First-principles data

crystal; space group; system; theory; work function [eV]
technetium trichloride (TcCl3); C2/m; nanosheet, 2 layers; TASK; 5.48
PtNbGe; Pnma; (001) face, 7.5 Å film; TM; 4.44